Computed values

In4Al2N3P3 (space group Cm), neutral In vacancy (next to 3 N and 1 P), 36-atom cell, from the pure elements by DFT-LDA (remark: doubtful: it includes the strain energy of another functional's geometry) -> defect formation enthalpy ΔHf 2.9 eV
VCdI4 (space group C2/m) by rVV10 -> formation energy -0.9 eV/atom